Calculated properties

formula, space group, system, theory, result, lab value
rock-salt calcium monosulfide, #225, under 1 GPa pressure, DFT-LDA, directional harmonic mean hole mass ⟨1/m_h*⟩⁻¹ 0.441 m_0, -
ordered Mg₀.₅Cd₀.₅Se, #156, -, GLLB-SC, directional harmonic mean hole mass ⟨1/m_h*⟩⁻¹ 0.467 m_0, -
ordered Ga₀.₅Al₀.₅N, #160, "(0001)-plane biaxial strain: +1.6%, cell clamped out of plane", r2SCAN meta-GGA, directional harmonic mean hole mass ⟨1/m_h*⟩⁻¹ 0.498 m_0; strain energy 8.640 meV per atom; mean biaxial stress (tension positive) 7.914 GPa, -
alpha-germanium(II) telluride, -, -, GGA-PBEsol, directional harmonic mean hole mass ⟨1/m_h*⟩⁻¹ 0.127 m_0, "hole mass 0.3 m_e (2e+20 carriers per cm³, density-of-states)"